DFT results

With r2SCAN, we obtain for Ca3MnN3 [#176] a cell volume per atom of 16 A^3/atom. With r2SCAN+U+rVV10, we obtain for RbFe12Si16O48 [C2] a cell volume per atom of 12 A^3/atom. With r2SCAN, we obtain for BaNi2Cu2Au2ZnSn2 [#71] a cell volume per atom of 19 A^3/atom. With r2SCAN, we obtain for CaZr3P4 [#166] a cell volume per atom of 20 A^3/atom. With r2SCAN+rVV10, we obtain for LiCuIn2Te4 [#17] a cell volume per atom of 31 A^3/atom. Calculations on WCu3As4 [#10] with r2SCAN+rVV10 yield a cell volume per atom of 16 A^3/atom. Calculations on RbBa3CrTiRu2O12 [#67] with r2SCAN yield a cell volume per atom of 13 A^3/atom. With r2SCAN, we obtain for FePd3Sb2 [P-6m2] a cell volume per atom of 17 A^3/atom. With r2SCAN, we obtain for Sr3SnOSe4 [#29] a cell volume per atom of 27 A^3/atom. Calculations on CaMn2GeN4 [Cmmm] with r2SCAN yield a cell volume per atom of 10 A^3/atom. Calculations on CuTaWO7 [#2] with r2SCAN+rVV10 yield a cell volume per atom of 11 A^3/atom. With r2SCAN, we obtain for La3Y2Si5 [#12] a cell volume per atom of 24 A^3/atom. Calculations on LiMgCr6GaC3 [#156] with r2SCAN yield a cell volume per atom of 13 A^3/atom. Calculations on HfFe3Ag2As4 [#129] with r2SCAN+rVV10 yield a cell volume per atom of 16 A^3/atom. With HSE06+D3, we obtain for Cd2GeTe4 [#82] a cell volume per atom of 31 A^3/atom. With r2SCAN, we obtain for SnSi6 [C2/m] a cell volume per atom of 22 A^3/atom.